{"formula": "Ca2PdSe", "sg": "R-3m", "xc": "PET-OMat-S (machine-learned potential)", "remark": "without LO-TO splitting", "top optical phonon [cm⁻¹]": 229}